Computed values

Rh7Ge in Pmm2 by MACE-MPA-0 (machine-learned potential) => arithmetic mean of the Voigt and Reuss shear moduli 83.23 GPa, modulus of elasticity (Hill average) 225.5 GPa, isotropic Poisson ratio (VRH) 0.355, longitudinal wave speed c_L in a polycrystal 5.631 km/s, v_t (polycrystal) 2.673 km/s, elastic-constant Debye temperature T_D 370.3 K
Nb10Ge7 in P-31m by PET-MAD-S 1.6 (machine-learned potential) => arithmetic mean of the Voigt and Reuss shear moduli 94.43 GPa, modulus of elasticity (Hill average) 236.8 GPa, elastic stiffness coefficient c11 308.9 GPa, elastic stiffness coefficient c12 105.4 GPa, elastic stiffness coefficient c13 88.83 GPa, elastic stiffness coefficient c33 263.6 GPa
NaGeBiTe3 in P3m1 by PET-OMat-S (machine-learned potential) => arithmetic mean of the Voigt and Reuss shear moduli 15.08 GPa, modulus of elasticity (Hill average) 38.91 GPa, elastic stiffness coefficient c11 60.06 GPa, elastic stiffness coefficient c12 18.94 GPa, elastic stiffness coefficient c13 21.37 GPa, elastic stiffness coefficient c33 39.15 GPa
AlGa4N2P3 in R3m by PET-OMat-S (machine-learned potential) => arithmetic mean of the Voigt and Reuss shear moduli 54.19 GPa, modulus of elasticity (Hill average) 136.8 GPa, elastic stiffness coefficient c11 164.5 GPa, elastic stiffness coefficient c12 57.61 GPa, elastic stiffness coefficient c13 51.23 GPa, elastic stiffness coefficient c33 220.7 GPa
Co2Ta in C2/m by EAM (force field) => arithmetic mean of the Voigt and Reuss shear moduli 76.79 GPa, modulus of elasticity (Hill average) 205.6 GPa, isotropic Poisson ratio (VRH) 0.338, longitudinal wave speed c_L in a polycrystal 4.939 km/s, v_t (polycrystal) 2.441 km/s, elastic-constant Debye temperature T_D 348.5 K
In4BaSb2 in C2/m by PET-OMAD-S (machine-learned potential) => arithmetic mean of the Voigt and Reuss shear moduli 13.39 GPa, modulus of elasticity (Hill average) 35.76 GPa, isotropic Poisson ratio (VRH) 0.336, longitudinal wave speed c_L in a polycrystal 2.851 km/s, v_t (polycrystal) 1.418 km/s, elastic-constant Debye temperature T_D 152.6 K
AgAuK2Te2 in C2/m by PET-OMat-S (machine-learned potential) => arithmetic mean of the Voigt and Reuss shear moduli 5.47 GPa, modulus of elasticity (Hill average) 14.24 GPa, isotropic Poisson ratio (VRH) 0.303, longitudinal wave speed c_L in a polycrystal 2.084 km/s, v_t (polycrystal) 1.109 km/s, elastic-constant Debye temperature T_D 108.1 K
GaRu3 in Fm-3m by PET-OMat-S (machine-learned potential) => arithmetic mean of the Voigt and Reuss shear moduli 56.46 GPa, modulus of elasticity (Hill average) 156.7 GPa, elastic stiffness coefficient c11 260.0 GPa, elastic stiffness coefficient c12 217.9 GPa, elastic stiffness coefficient c44 106.6 GPa, isotropic Poisson ratio (VRH) 0.387
SnAl5Ni6 in Cmmm by MACE-MPA-0 (machine-learned potential) => arithmetic mean of the Voigt and Reuss shear moduli 47.69 GPa, modulus of elasticity (Hill average) 130.2 GPa, isotropic Poisson ratio (VRH) 0.365, longitudinal wave speed c_L in a polycrystal 5.812 km/s, v_t (polycrystal) 2.680 km/s, elastic-constant Debye temperature T_D 386.0 K
Au3Pt4Cr in I4/mmm by MACE-MPA-0 (machine-learned potential) => arithmetic mean of the Voigt and Reuss shear moduli 51.46 GPa, modulus of elasticity (Hill average) 140.9 GPa, elastic stiffness coefficient c11 225.8 GPa, elastic stiffness coefficient c12 158.5 GPa, elastic stiffness coefficient c13 156.2 GPa, elastic stiffness coefficient c33 227.1 GPa
Sn2AuNi3 in P3m1 by MACE-MPA-0 (machine-learned potential) => arithmetic mean of the Voigt and Reuss shear moduli 42.10 GPa, modulus of elasticity (Hill average) 111.4 GPa, maximum zone-centre phonon frequency ω_max of the modelled cell 249.8 1/cm, relative energy taking the P6/mmm atomic ordering with 67% unlike-species pairs as zero -37.19 meV/atom, isotropic Poisson ratio (VRH) 0.323, longitudinal wave speed c_L in a polycrystal 4.019 km/s
Co8MoWTi2 in P3m1 by EAM (force field) => arithmetic mean of the Voigt and Reuss shear moduli 63.61 GPa, modulus of elasticity (Hill average) 170.1 GPa, elastic stiffness coefficient c11 276.4 GPa, elastic stiffness coefficient c12 131.0 GPa, elastic stiffness coefficient c13 119.5 GPa, elastic stiffness coefficient c33 273.4 GPa
AlW6Mo in R-3m by EAM (force field) => arithmetic mean of the Voigt and Reuss shear moduli 117.8 GPa, modulus of elasticity (Hill average) 306.0 GPa, elastic stiffness coefficient c11 415.4 GPa, elastic stiffness coefficient c12 174.9 GPa, elastic stiffness coefficient c13 170.5 GPa, elastic stiffness coefficient c33 415.2 GPa
PtCo2V3 in P4/mmm by DFT-r2SCAN (remark: doubtful) => arithmetic mean of the Voigt and Reuss shear moduli 97.85 GPa, modulus of elasticity (Hill average) 260.0 GPa, elastic stiffness coefficient c33 393.7 GPa, isotropic Poisson ratio (VRH) 0.328, longitudinal wave speed c_L in a polycrystal 6.050 km/s, v_t (polycrystal) 3.058 km/s
C6H8F4Hg2N2 in P-1 by r2SCAN+D3(BJ) => arithmetic mean of the Voigt and Reuss shear moduli 8.77 GPa, modulus of elasticity (Hill average) 23.82 GPa, isotropic Poisson ratio (VRH) 0.359
Zn4Hg3Te7 in Cm by DFT-PBEsol => arithmetic mean of the Voigt and Reuss shear moduli 19.14 GPa, modulus of elasticity (Hill average) 50.47 GPa, isotropic Poisson ratio (VRH) 0.319, longitudinal wave speed c_L in a polycrystal 3.245 km/s, v_t (polycrystal) 1.674 km/s
CaZn7O12 in Im-3 by PET-OMat-S (machine-learned potential) => arithmetic mean of the Voigt and Reuss shear moduli 30.27 GPa, modulus of elasticity (Hill average) 83.05 GPa, elastic stiffness coefficient c11 133.2 GPa, elastic stiffness coefficient c12 95.25 GPa, elastic stiffness coefficient c44 41.41 GPa, isotropic Poisson ratio (VRH) 0.372
Rh3CuAl4 in P4/mmm by SevenNet-0 (machine-learned potential) => arithmetic mean of the Voigt and Reuss shear moduli 33.47 GPa, modulus of elasticity (Hill average) 94.15 GPa, elastic stiffness coefficient c11 206.0 GPa, elastic stiffness coefficient c12 157.0 GPa, elastic stiffness coefficient c13 154.1 GPa, elastic stiffness coefficient c33 177.2 GPa
TiO2 in Fd-3m by DFT-PBEsol => arithmetic mean of the Voigt and Reuss shear moduli 17.12 GPa, modulus of elasticity (Hill average) 48.47 GPa, isotropic Poisson ratio (VRH) 0.415, longitudinal wave speed c_L in a polycrystal 8.049 km/s, v_t (polycrystal) 3.062 km/s; vs measured: TiO2 (phase not stated): longitudinal speed of sound = 9.15 km/s (298 K); TiO2 (rutile, P42/mnm): shear modulus = 111 GPa, Young's modulus = 290 GPa, Poisson's ratio = 0.28, transverse speed of sound = 5.138 km/s (single crystal, 298 K, Hill average from single-crystal constants, ultrasonic pulse)
ZnPt4Co in P4/mmm by PET-OMat-S (machine-learned potential) => arithmetic mean of the Voigt and Reuss shear moduli 75.74 GPa, modulus of elasticity (Hill average) 201.8 GPa, elastic stiffness coefficient c11 355.6 GPa, elastic stiffness coefficient c12 101.4 GPa, elastic stiffness coefficient c13 158.2 GPa, elastic stiffness coefficient c33 264.3 GPa
La4SbAs2Te in P2/m by PET-MAD-S 1.6 (machine-learned potential) => arithmetic mean of the Voigt and Reuss shear moduli 34.71 GPa, modulus of elasticity (Hill average) 85.89 GPa, isotropic Poisson ratio (VRH) 0.237, longitudinal wave speed c_L in a polycrystal 4.037 km/s, v_t (polycrystal) 2.369 km/s, elastic-constant Debye temperature T_D 246.2 K
GaPdCr6 in Pm-3 by PET-OMat-S (machine-learned potential) => arithmetic mean of the Voigt and Reuss shear moduli 82.15 GPa, modulus of elasticity (Hill average) 218.7 GPa, elastic stiffness coefficient c11 374.9 GPa, elastic stiffness coefficient c12 136.4 GPa, elastic stiffness coefficient c44 63.76 GPa, isotropic Poisson ratio (VRH) 0.331
HgInLaS3 in Cmcm by DFT-PBEsol => arithmetic mean of the Voigt and Reuss shear moduli 12.78 GPa, modulus of elasticity (Hill average) 33.59 GPa, isotropic Poisson ratio (VRH) 0.314, longitudinal wave speed c_L in a polycrystal 2.894 km/s, v_t (polycrystal) 1.506 km/s
Pt6HfY in Cmmm, Cmmm order by MACE-MPA-0 (machine-learned potential) => arithmetic mean of the Voigt and Reuss shear moduli 91.19 GPa, modulus of elasticity (Hill average) 239.7 GPa, maximum zone-centre phonon frequency ω_max of the modelled cell 202.4 1/cm, E − E(P4/mmm ordering) 13.83 meV/atom, isotropic Poisson ratio (VRH) 0.314, longitudinal wave speed c_L in a polycrystal 4.381 km/s
CdCu2SiSe2Te2 in Fmm2 by SG4 => arithmetic mean of the Voigt and Reuss shear moduli 22.03 GPa, modulus of elasticity (Hill average) 59.05 GPa, isotropic Poisson ratio (VRH) 0.341, longitudinal wave speed c_L in a polycrystal 3.973 km/s, v_t (polycrystal) 1.954 km/s
Ga3Rh3Fe3Ti2Hf in Imm2 by PET-OMat-S (machine-learned potential) => arithmetic mean of the Voigt and Reuss shear moduli 98.44 GPa, modulus of elasticity (Hill average) 251.6 GPa, isotropic Poisson ratio (VRH) 0.278, longitudinal wave speed c_L in a polycrystal 5.764 km/s, v_t (polycrystal) 3.195 km/s, elastic-constant Debye temperature T_D 442.1 K
PtSnSSe3 in Cm by PET-OMAD-S+D3(BJ) (machine-learned potential) (remark: doubtful: it relaxed to a cell whose proportions differ from the given one's by over 8%) => arithmetic mean of the Voigt and Reuss shear moduli 29.78 GPa, modulus of elasticity (Hill average) 76.56 GPa, isotropic Poisson ratio (VRH) 0.286
Rh2TaMg in P4/mmm by SevenNet-0 (machine-learned potential) (remark: doubtful: it relaxed to a cell whose proportions differ from the given one's by over 8%) => arithmetic mean of the Voigt and Reuss shear moduli 24.50 GPa, modulus of elasticity (Hill average) 68.56 GPa, elastic stiffness coefficient c11 134.3 GPa, elastic stiffness coefficient c12 80.53 GPa, elastic stiffness coefficient c13 114.9 GPa, elastic stiffness coefficient c33 188.9 GPa
In3LiP2Te2 in P-4m2 by PET-MAD-S 1.6+D3(BJ) (machine-learned potential) => arithmetic mean of the Voigt and Reuss shear moduli 19.26 GPa, modulus of elasticity (Hill average) 50.14 GPa, elastic stiffness coefficient c11 83.32 GPa, elastic stiffness coefficient c12 16.70 GPa, elastic stiffness coefficient c13 31.20 GPa, elastic stiffness coefficient c33 56.34 GPa
MoNbCN in C2/m by MACE-MPA-0 (machine-learned potential) => arithmetic mean of the Voigt and Reuss shear moduli 69.01 GPa, modulus of elasticity (Hill average) 188.9 GPa, isotropic Poisson ratio (VRH) 0.368, longitudinal wave speed c_L in a polycrystal 6.352 km/s, v_t (polycrystal) 2.899 km/s, elastic-constant Debye temperature T_D 439.2 K
Al4Pt2Pd in C2/m by SevenNet-0 (machine-learned potential) => arithmetic mean of the Voigt and Reuss shear moduli 17.89 GPa, modulus of elasticity (Hill average) 50.92 GPa, isotropic Poisson ratio (VRH) 0.424, longitudinal wave speed c_L in a polycrystal 3.899 km/s, v_t (polycrystal) 1.419 km/s, elastic-constant Debye temperature T_D 189.8 K
FeMnSr3O7 in Cmcm by SevenNet-l3i5 (machine-learned potential) (remark: not the ground state) => arithmetic mean of the Voigt and Reuss shear moduli 51.97 GPa, modulus of elasticity (Hill average) 135.6 GPa, maximum zone-centre phonon frequency ω_max of the modelled cell 542.0 1/cm, E − E(I4mm ordering) -17.39 meV/atom, isotropic Poisson ratio (VRH) 0.305, longitudinal wave speed c_L in a polycrystal 5.981 km/s